Calculated properties

We ran LDA on C1 Cu1 N1 Se1 (P63mc, #186) and found that its calculated bandgap is 1.66 eV.
We ran r2SCAN on Ga3 Ni2 Ru1 (P4/mmm, #123) and found that its lattice parameter a is 2.998 Å, its c is 8.346 Å, its mass density is 9.463 g/cm3 and its average nearest-neighbor distance ⟨d_NN⟩ is 2.525 Å.